Computed values

At the MACE-MPA-0 (machine-learned potential) level, CdMg2Te4Zn in R3m, No. 160 shows an isotropic shear modulus μ (Hill approximation) of 13.42 GPa, a VRH-averaged elastic modulus E of 35.88 GPa, a C11 of 57.86 GPa, a C12 of 27.18 GPa, a C13 of 23.41 GPa and a C33 of 65.98 GPa. According to PET-MAD-S 1.6 (machine-learned potential), Be2Ge2Li in P4/nmm, No. 129 has an isotropic shear modulus μ (Hill approximation) of 35.44 GPa, a VRH-averaged elastic modulus E of 91.19 GPa, a C11 of 118.8 GPa, a C12 of 52.97 GPa, a C13 of 34.01 GPa and a C33 of 163.7 GPa. At the PET-OMat-S (machine-learned potential) level, IrRhAl2 in P4/mmm shows an isotropic shear modulus μ (Hill approximation) of 97.04 GPa, a VRH-averaged elastic modulus E of 252.0 GPa, a C11 of 349.2 GPa, a C12 of 115.0 GPa, a C13 of 159.6 GPa and a C33 of 310.1 GPa. According to BLYP, In3P2Sb in Imm2, No. 44 has an isotropic shear modulus μ (Hill approximation) of 24.64 GPa, a VRH-averaged elastic modulus E of 61.46 GPa, a Poisson's ratio (Voigt–Reuss–Hill average) of 0.247, an estimated Vickers hardness (empirical correlation) of 3.721 GPa, a longitudinal sound velocity vl (polycrystalline) of 3.985 km s⁻¹ and a transverse acoustic velocity vT in polycrystalline form of 2.309 km s⁻¹. At the PET-OMat-S (machine-learned potential) level, Si2TaTi in R-3m, No. 166 shows an isotropic shear modulus μ (Hill approximation) of 35.42 GPa, a VRH-averaged elastic modulus E of 97.24 GPa, a C11 of 183.9 GPa, a C12 of 81.23 GPa, a C13 of 118.1 GPa and a C33 of 141.9 GPa. According to PET-OMAD-S (machine-learned potential), Cs4HgP2 in R-3m, No. 166 has an isotropic shear modulus μ (Hill approximation) of 6.23 GPa, a VRH-averaged elastic modulus E of 16.38 GPa, a C11 of 23.33 GPa, a C12 of 10.36 GPa, a C13 of 8.02 GPa and a C33 of 34.76 GPa. According to SevenNet-l3i5 (machine-learned potential), Au2CuIn3 in P-3m1, No. 164 has an isotropic shear modulus μ (Hill approximation) of 11.50 GPa, a VRH-averaged elastic modulus E of 32.64 GPa, a C11 of 75.13 GPa, a C12 of 62.86 GPa, a C13 of 56.47 GPa and a C33 of 111.6 GPa. According to SevenNet-l3i5 (machine-learned potential), AlO4RbSi in P63, No. 173 has an isotropic shear modulus μ (Hill approximation) of 39.38 GPa, a VRH-averaged elastic modulus E of 97.43 GPa, a C11 of 101.1 GPa, a C12 of 28.11 GPa, a C13 of 33.00 GPa and a C33 of 187.6 GPa. As measured, CdTe (F-43m) has a shear modulus of 14.2 GPa and a Young's modulus of 37.3 GPa. At the revPBE+D3 level, wurtzite CdTe in P63mc shows an isotropic shear modulus μ (Hill approximation) of 10.22 GPa, a VRH-averaged elastic modulus E of 28.21 GPa, a C11 of 53.03 GPa, a C12 of 35.15 GPa and a C13 of 28.64 GPa. According to PET-OMat-S (machine-learned potential), Co4GeNi4Si3 in Pm, No. 6 has an isotropic shear modulus μ (Hill approximation) of 80.15 GPa and a VRH-averaged elastic modulus E of 212.1 GPa. According to PBE+D3(BJ), HgZnTe2 in R3m (remark: doubtful) has an isotropic shear modulus μ (Hill approximation) of 15.89 GPa, a VRH-averaged elastic modulus E of 42.60 GPa, a C11 of 67.18 GPa, a C12 of 33.35 GPa, a C13 of 29.78 GPa and a C33 of 79.99 GPa. At the PET-OMat-S (machine-learned potential) level, C2CrTi3 in P63/mmc, No. 194 shows an isotropic shear modulus μ (Hill approximation) of 95.71 GPa, a VRH-averaged elastic modulus E of 249.9 GPa, a C11 of 358.8 GPa, a C12 of 136.7 GPa, a C13 of 141.5 GPa and a C33 of 372.1 GPa. According to PBEsol, AsLiO3 in R-3c, No. 167 has an isotropic shear modulus μ (Hill approximation) of 25.05 GPa, a VRH-averaged elastic modulus E of 63.53 GPa, a C11 of 110.5 GPa, a C12 of 44.85 GPa and a C13 of 10.04 GPa. According to PET-MAD-S 1.6 (machine-learned potential), sulvanite-type Cu3NbS4 has an isotropic shear modulus μ (Hill approximation) of 26.85 GPa, a VRH-averaged elastic modulus E of 65.88 GPa, a C11 of 94.34 GPa, a C12 of 13.15 GPa, a C44 of 20.24 GPa and a Poisson's ratio (Voigt–Reuss–Hill average) of 0.227. At the PET-OMat-S (machine-learned potential) level, Al7BaGeSr in P4mm, No. 99 shows an isotropic shear modulus μ (Hill approximation) of 24.43 GPa, a VRH-averaged elastic modulus E of 63.53 GPa, a C11 of 79.82 GPa, a C12 of 36.22 GPa, a C13 of 37.71 GPa and a C33 of 96.81 GPa. Experimentally, AsGa (F-43m) has a shear modulus of 46.6 GPa and a Young's modulus of 117 GPa. According to PBEsol, 2H-AsGa has an isotropic shear modulus μ (Hill approximation) of 42.80 GPa, a VRH-averaged elastic modulus E of 106.6 GPa, a C11 of 132.7 GPa, a C12 of 45.17 GPa and a C13 of 29.04 GPa. At the PW91 level, wurtzite GeSi in P63mc, No. 186 shows an isotropic shear modulus μ (Hill approximation) of 53.48 GPa, a VRH-averaged elastic modulus E of 129.3 GPa, a ΔE (vs. I-4m2 phase) of 25.59 meV/atom, a Poisson's ratio (Voigt–Reuss–Hill average) of 0.209 and an estimated Vickers hardness (empirical correlation) of 8.076 GPa. At the PBE level, MgO3Zn2 in P3m1, No. 156 shows an isotropic shear modulus μ (Hill approximation) of 42.87 GPa, a VRH-averaged elastic modulus E of 115.3 GPa, a C11 of 201.5 GPa, a C12 of 94.51 GPa and a C13 of 76.80 GPa. According to PET-OMat-S (machine-learned potential), Cs4S4Sn in P-43m, No. 215 has an isotropic shear modulus μ (Hill approximation) of 4.13 GPa, a VRH-averaged elastic modulus E of 11.00 GPa, a C11 of 17.95 GPa, a C12 of 7.32 GPa, a C44 of 3.49 GPa and a Poisson's ratio (Voigt–Reuss–Hill average) of 0.331. At the EAM (force field) level, Co2CuNi in P4/mmm, No. 123 shows an isotropic shear modulus μ (Hill approximation) of 68.80 GPa, a VRH-averaged elastic modulus E of 181.6 GPa, a C11 of 217.8 GPa, a C12 of 145.8 GPa, a C13 of 143.3 GPa and a C33 of 214.2 GPa. According to EAM (force field), Mo3W4 in C2/m, No. 12 has an isotropic shear modulus μ (Hill approximation) of 142.1 GPa and a VRH-averaged elastic modulus E of 366.8 GPa. At the PET-MAD-S 1.6 (machine-learned potential) level, Al2InN4Sc in P2/m, No. 10 shows an isotropic shear modulus μ (Hill approximation) of 155.3 GPa and a VRH-averaged elastic modulus E of 379.2 GPa. According to MACE-MPA-0 (machine-learned potential), AlGa3Hf4 in Pmmm, No. 47 has an isotropic shear modulus μ (Hill approximation) of 57.14 GPa and a VRH-averaged elastic modulus E of 145.9 GPa. According to PET-MAD-S 1.6+D3(BJ) (machine-learned potential), CGe2Si2Sn in P3m1, No. 156 has an isotropic shear modulus μ (Hill approximation) of 55.09 GPa, a VRH-averaged elastic modulus E of 137.0 GPa, a C11 of 170.4 GPa, a C12 of 53.48 GPa, a C13 of 39.75 GPa and a C33 of 195.7 GPa.